α-quartz SiO2 (space group P3221), C on Si's site next to N on O's site, charge 0, C1 symmetry, local vibrational mode: the 3rd highest of 4, in a phonon gap / r2SCAN (remark: its lab check passed, but had no case like this; may lie within the host's longitudinal optical band) / harmonic wavenumber: 904 cm-1 / harmonic wavenumber (¹³C in place of ¹²C at the defect's C): 893 cm-1 / harmonic wavenumber (¹⁵N in place of ¹⁴N at the defect's N): 901 cm-1
P42/nmc-phase Hf0.5Zr0.5O2 whose cation sites are 9.38% Ca and whose O sites are 4.69% vacant, the vacancies compensating the dopant, unstressed, disorder represented by a single Zr15Hf14Ca3O61 quasirandom cell / r2SCAN (remark: the same calculation in r2SCAN+rVV10 missed its lab check; a more distorted form of the stress-free polar phase is lower; the tetragonal cell is distorted, and is tetragonal only on average; nearer to cubic than to tetragonal) / energy relative to the polar Pca21 phase: -75.8 meV per formula unit
low-density amorphous InGaZnO4 (4.75 g/cm³), Zn atom (bonded to 3 O; 2.67 Å from the defect) at interstitial H (charge -1; as a hydroxyl; nearest metals Ga at 2.4 Å, Zn at 2.7 Å, In at 2.7 Å, In at 2.9 Å and Ga at 2.9 Å) / r2SCAN (remark: such values missed their lab check; a learned potential made the glass; it may ionize in a larger cell; metals trap two of the electrons, and in HSE06 such forms are almost never as stable as charge +1) / quadrupole coupling C_Q of ⁶⁷Zn: 48.4 MHz / field-gradient asymmetry η: 0.54
the gas-phase protolysis AlCl3 + CH3OH → Al(CH3O)Cl2 + HCl / collision-limit rate theory on PBE0-D3(BJ)//ωB97X-D3(BJ) (remark: the same calculation in ωB97M-V missed its lab check on rates; no saddle was found, and the real rate may be far lower; the pair may be trapped as a complex) / log10 of an upper bound on the rate constant in cm³ molecule⁻¹ s⁻¹ (100 °C, high-pressure limit): -12.2 / log10 of an upper bound on the rate constant in cm³ molecule⁻¹ s⁻¹ (200 °C, high-pressure limit): -11.6 / log10 of an upper bound on the rate constant in cm³ molecule⁻¹ s⁻¹ (300 °C, high-pressure limit): -11.3 / log10 of an upper bound on the rate constant in cm³ molecule⁻¹ s⁻¹ (400 °C, high-pressure limit): -11.0
twin boundary on (323) in C11b WSi2 / r2SCAN / shortest Si-Si distance: 2.40 Å / shortest Si-W distance: 2.47 Å / shortest W-W distance: 2.73 Å
hydroxylated monoclinic HfO2(-111) surface (2.3 terminal OH/nm², 2.3 bridging OH/nm²), surface Hf atom (bonded to 6 O, and to N of the adsorbate; 1.8 Å below the adsorbate-free surface's top heavy atom) beside the adsorbed product of the step O-Hf(NEtMe)3* → O-HfH(NEtMe)2* + MeN=CHMe (earlier: Hf(NEtMe)4 binds at O-H and loses NEtMe as HNEtMe), surface coverage 0.76 nm⁻² / r2SCAN on r2SCAN+rVV10 geometries (remark: the product may have lower forms) / Bader charge of Hf (ground state): 2.65 e / Bader charge of Hf (with the core hole, counting its charge): 2.77 e
otherwise H-covered Si(001)-2×1 with unrebonded SB steps, reaction GeH4(g) → GeH3* + H* (dissociative adsorption) at two neighbouring atoms of a step's edge (bare Si and bare Si), 4.73 nm² cell / r2SCAN+rVV10 (remark: this method missed its lab check on barriers; a spin crossing wasn't calculated) / activation barrier (from the adsorbed state): 0.13 eV / transition-state energy (relative to the separated reactants): -0.09 eV / reverse barrier: 2.34 eV / overall barrier (largest rise from any state to a later one): 0.13 eV
the aqueous cleavage of the Si-O bond of Si(OSiH3)F2-OSiH3 (a cluster model of SiO2) by water (helped by NH4⁺), 3 further explicit waters, etchant at 1 mol/L, associative path / PBE0-D3(BJ)/SMD//B3LYP-D4 (remark: this method missed its lab check) / Gibbs energy of the fourth intermediate relative to the separated reactants (adduct, 25 °C): 54.0 kJ/mol / Gibbs energy of the fourth transition state relative to the separated reactants (Si-O breaks, 25 °C): 58.3 kJ/mol / Gibbs energy of the product complex relative to the separated reactants (25 °C): 35.2 kJ/mol
Ge(SiH3)3–SiH3 + H2O (aqueous Ge–Si cleavage, SiGe cluster model), in neat water with 3 additional explicit waters, direct route without adduct formation / r2SCAN-D4/SMD//B3LYP-D4 (remark: this method missed its lab check; ωB97M-V's barriers for Ge and SiGe are far above those from measured etch rates) / Gibbs energy barrier at 25 °C (largest rise from the reactants or any minimum reached first): 215.5 kJ/mol / log10 of the Eyring rate per bond in s⁻¹ (25 °C, in pure water): -25.0
an O vacancy near the interface of amorphous HfO2 on amorphous SiO2, 5.5 Å into the amorphous HfO2 from interface 1, total charge +2, reaction: H in the O vacancy + H on a nearby anion → the vacancy + H2 / HISS (remark: one path at one site in one model; the products have a lower arrangement; not checked against measurements) / reverse barrier: 0.37 eV / reaction energy (final less initial state): 0.81 eV
bare m-ZrO2(-111) surface, surface Zr atom (bonded to 6 O, and to Cl of the adsorbate; 1.4 Å below the adsorbate-free surface's top heavy atom; one of 2 alike) beside reacted AlCl3 (split into AlCl2 (on O and Zr) and Cl (on Zr)), surface coverage 0.75 nm⁻² / r2SCAN on r2SCAN+rVV10 geometries (remark: other products may be lower) / Bader charge of Zr (ground state): 2.62 e / Bader charge of Zr (with the core hole, counting its charge): 2.66 e / range of the initial-state Zr 3d5/2 shifts over the like atoms (highest less lowest): 0.21 eV
nitrogen-on-oxygen substitutional defect in amorphous indium-gallium-zinc oxide (In:Ga:Zn molar ratio of 3:1:1), O site originally coordinated by two Ga (1.85, 1.95 Å) and one In (2.16 Å), Fermi level at the CBM, referenced to ½N2 and ½O2 / r2SCAN (remark: a learned potential made the glass; not checked against measurements, and a related check on crystals missed; a single hole may be bound too weakly; one site in one model) / formation energy (charge 0): 4.20 eV
single Re atom on freestanding pristine monolayer NbS2 in the 1H phase / rev-vdW-DF2 (remark: the same calculation in r2SCAN+rVV10 missed its lab check; a second code binds it more weakly) / binding energy (at its deepest site, against the free atom, positive if bound): 6.71 eV / energy relative to the free atom (at the transition state for passing through): -4.11 eV
zinc-blende Si0.5Ge0.5, gold in an interstitial position (Au(i)), ordered phase of the alloy, lowest-energy point on the hopping path / PBEsol (remark: a rival form or path lies close; not checked against measurements) / relaxation volume (charge +1, Fermi level at the valence band top): 20.0 Å³ / relaxation volume (charge +1, Fermi level at the conduction band bottom): 16.9 Å³
rutile TiO2, copper in an interstitial position (Cu(i)) / r2SCAN / distance from the Cu atom to its nearest neighbour, O (charge +2): 1.83 Å / distance from the Cu atom to its nearest neighbour, O (charge 0): 1.92 Å
amorphous Al2O3 film surface with an areal OH density of 7.2/nm², MoOCl4 adsorbed on a full inhibitor layer of ethanol (bound by EtOH + OH* → C2H5O* + H2O; 5.4 per nm²), less one molecule per cell,, supercell area of 1.11 nm² / transition-state theory on r2SCAN+rVV10 (remark: not checked against measurements; one patch of a glass that a learned potential made; the slab has a lower form; with estimated vibrations) / Arrhenius activation energy of molecular desorption (400 °C): 0.82 eV / log10 of the prefactor of molecular desorption in s⁻¹ (400 °C): 17.5 / log10 of the rate constant of molecular desorption in s⁻¹ (250 °C): 9.5 / log10 of the rate constant of molecular desorption in s⁻¹ (400 °C): 11.3 / log10 of the rate constant of molecular desorption in s⁻¹ (550 °C): 12.4
cubic diamond (C), substitutional copper dopant (Cu(C)), charge -1, spin 1, about C2v symmetry, nucleus: C with 4 C at 1.53 to 1.55 Å, 3.93 Å from the atom with the most spin, mean of 2 alike / r2SCAN on HSE06 geometries (remark: in a test radical the isotropic part was over 25% off the all-electron value) / isotropic ¹³C hyperfine coupling a: 15.0 MHz / axial ¹³C hyperfine coupling b (A∥ = a + 2b): 2.01 MHz
asymmetric coincidence-site-lattice GB in bcc Mo, Σ = 75, 52.2°, (3 -4 0)/(2 -11 10), with C interstitial, number 57 of 140 candidate sites, most stable first, ranked by a machine-learned force field, solute areal density 0.67 nm⁻² / RPBE (remark: not checked against measurements) / segregation energy from its most stable site in bulk Mo (negative if bound): -1.05 eV
Al(CH3CH(CH2)CH3)Cl2/RuAl(100) (Al-terminated) / rev-vdW-DF2 (remark: this method missed its lab check) / adsorption energy (negative if bound): -2.35 eV / formation energy (against Al(s), CH4(g), HCl(g) and H2(g)): -1.97 eV
regular B-N bond near the interface of h-BN on monolayer MoS2, 1.8 Å into the h-BN from interface 1, total charge 0, reaction: among the atoms of B-N + H2, a step that breaks H-H and forms B-H and N-H / HISS (remark: one path at one site in one model; an end point may not be fully relaxed; may include a change elsewhere in the stack; not checked against measurements) / reaction energy (final less initial state): 1.24 eV
few-layer WSe2 (N = 3) with AbA CaC AcA stacking order, atomic planes listed from the bottom, A/B/C for anions and a/b/c for cations / optB86b-vdW (remark: not checked against measurements) / lattice constant (fixed at the lone layer's): 3.297 Å / interlayer binding energy (per interface): 25.04 meV/Å² / electrostatic potential step (vacuum above minus below): 50.7 mV / out-of-plane 2D polarization (positive upward): 0.449 pC/m
amorphous indium gallium zinc oxide with an atomic ratio of In:Ga:Zn = 2:1:1, In atom (bonded to 5 O; to 6 O without the defect; 2.13 Å from the defect) at an O vacancy (charge 0; the missing O was bonded to 3 In and 1 Zn; nearest metals Zn at 1.7 Å, In at 2.1 Å, In at 2.1 Å, In at 2.6 Å and In at 3.5 Å) / LAK on r2SCAN geometries (remark: such values missed their lab check, which had only other elements; a learned potential made the glass) / quadrupole coupling C_Q of ¹¹⁵In: -212 MHz
amorphous indium gallium zinc oxide with an atomic ratio of In:Ga:Zn = 5:1:3, O atom (bonded to 4 In; 2.94 Å from the defect) at an O vacancy holding two H (charge 0; as two H on metals; the missing O was bonded to 2 In and 1 Zn; nearest metals In at 2.1 Å, In at 2.1 Å, Zn at 2.2 Å, In at 3.2 Å and Zn at 3.2 Å) / HSE06 on r2SCAN geometries (remark: such values missed their lab check; a learned potential made the glass) / quadrupole coupling C_Q of ¹⁷O: -2.52 MHz
an isolated pair of neutral H and Ni atoms, lowest electronic state found, relative to the separate atoms / scalar-relativistic LDA (remark: not checked against measurements) / interaction energy (0.25 Å apart): 396.0 eV / interaction energy (0.3 Å apart): 255.2 eV / interaction energy (0.35 Å apart): 169.2 eV / interaction energy (0.4 Å apart): 115.2 eV / interaction energy (0.45 Å apart): 80.21 eV / interaction energy (0.5 Å apart): 56.88 eV